Formula & Symmetry & System & Functional & Remark & Result \\
\hline
ZrSi2 (zirconium disilicide) & #63 & Rh diffusing by the vacancy mechanism, Si-site substitution with a V_Si partner, c < a < b setting, rich conditions bounded by elemental references or zero vacancy formation energy, other phases neglected & optB86b-vdW on r²SCAN geometries & the same calculation in r2SCAN missed its lab check; diffusion in real samples may be far faster & Zr-rich activation energy for diffusion via equilibrium vacancies 1.63 eV; Si-rich activation energy for diffusion via equilibrium vacancies 2.63 eV \\
TaN (tantalum mononitride) & #187 & Rh diffusing by the vacancy mechanism, Ta-substitutional, in a pair with V_Ta, rich limits at Δμi = 0 or zero vacancy formation energy, whichever is reached first, without other compounds & r²SCAN & this method missed its lab check; diffusion in real samples may be far faster & Ta-rich activation energy for diffusion via equilibrium vacancies 6.13 eV; N-rich activation energy for diffusion via equilibrium vacancies 3.48 eV \\
VN & P-6m2 & Bi migration by the vacancy mechanism, on V's site, paired with a vacancy of V, rich limits set by the pure elements or spontaneous vacancies, ignoring other compounds & optB86b-vdW on r²SCAN geometries & the same calculation in r2SCAN missed its lab check; a structure wasn't relaxed in its final electronic state; diffusion in real samples may be far faster & V-rich activation energy for diffusion via equilibrium vacancies 6.64 eV; N-rich activation energy for diffusion via equilibrium vacancies 3.90 eV \\
MoC (molybdenum monocarbide) & #187 & Mg diffusing by the vacancy mechanism, Mo-substitutional, in a pair with V_Mo, rich limits at Δμi = 0 or zero vacancy formation energy, whichever is reached first, without other compounds & r²SCAN & this method missed its lab check; diffusion in real samples may be far faster & Mo-rich activation energy for diffusion via equilibrium vacancies 8.39 eV; C-rich activation energy for diffusion via equilibrium vacancies 7.96 eV \\
HfC & Fm-3m & Co migration by the vacancy mechanism, on C's site, paired with a vacancy of C, rich limits set by the pure elements or spontaneous vacancies, ignoring other compounds & RPBE on r²SCAN geometries & the same calculation in r2SCAN missed its lab check; a lower path may be missing; diffusion in real samples may be far faster & Hf-rich activation energy for diffusion via equilibrium vacancies 2.01 eV; C-rich activation energy for diffusion via equilibrium vacancies 3.13 eV \\
TiSi2 (titanium disilicide) & #63 & Hf diffusing by the vacancy mechanism, on the Ti site, paired with a V_Ti, axes a < c < b, rich limits from the pure elements or spontaneous vacancy formation, competing phases ignored & optB86b-vdW on r²SCAN geometries & the same calculation in r2SCAN missed its lab check; diffusion in real samples may be far faster & Ti-rich activation energy for diffusion via equilibrium vacancies 8.10 eV; Si-rich activation energy for diffusion via equilibrium vacancies 6.40 eV \\
PtAl2 (platinum dialuminide) & #225 & Cr diffusing by the vacancy mechanism, Al-substitutional, in a pair with V_Al, rich limits at Δμi = 0 or zero vacancy formation energy, whichever is reached first, without other compounds & optB86b-vdW on r²SCAN geometries & the same calculation in r2SCAN missed its lab check; diffusion in real samples may be far faster & Pt-rich activation energy for diffusion via equilibrium vacancies 1.93 eV; Al-rich activation energy for diffusion via equilibrium vacancies 3.26 eV \\
MoP (molybdenum phosphide) & #187 & Zn diffusing by the vacancy mechanism, Mo-substitutional, in a pair with V_Mo, rich limits at Δμi = 0 or zero vacancy formation energy, whichever is reached first, without other compounds & PBEsol on r²SCAN geometries & the same calculation in r2SCAN missed its lab check; a structure wasn't relaxed in its final electronic state; a saddle isn't fully relaxed; diffusion in real samples may be far faster & Mo-rich activation energy for diffusion via equilibrium vacancies 6.17 eV; P-rich activation energy for diffusion via equilibrium vacancies 4.64 eV \\
Ru2Al3 & #139 & Ga diffusing by the vacancy mechanism, Al-substitutional, in a pair with V_Al, rich limits at Δμi = 0 or zero vacancy formation energy, whichever is reached first, without other compounds & PBEsol on r²SCAN geometries & the same calculation in r2SCAN missed its lab check; an upper bound; diffusion in real samples may be far faster & Ru-rich activation energy for diffusion via equilibrium vacancies 2.83 eV; Al-rich activation energy for diffusion via equilibrium vacancies 3.95 eV \\
RhSi (rhodium silicide) & #62 & Zn diffusing by the vacancy mechanism, Si-site species + V_Si pair, cell setting b < a < c, chemical-potential range cut off by elemental precipitation or spontaneous vacancies, stability against other compounds not imposed & optB86b-vdW on r²SCAN geometries & the same calculation in r2SCAN missed its lab check; diffusion in real samples may be far faster & Rh-rich activation energy for diffusion via equilibrium vacancies 2.11 eV; Si-rich activation energy for diffusion via equilibrium vacancies 3.68 eV \\
V2N (divanadium nitride) & #162 & In diffusing by the vacancy mechanism, at a V lattice site with a paired V vacancy, rich limits bounded by the pure elements or by spontaneously forming vacancies, no competing compounds included & RPBE on r²SCAN geometries & the same calculation in r2SCAN missed its lab check; diffusion in real samples may be far faster & V-rich activation energy for diffusion via equilibrium vacancies 4.65 eV; N-rich activation energy for diffusion via equilibrium vacancies 3.37 eV \\
Ti2AlN & P63/mmc & V migration by the vacancy mechanism, on Al's site, paired with a vacancy of Al & r²SCAN & this method missed its lab check; an upper bound; diffusion in real samples may be far faster & activation energy for diffusion including the vacancy formation energy relative to bulk aluminum 4.18 eV \\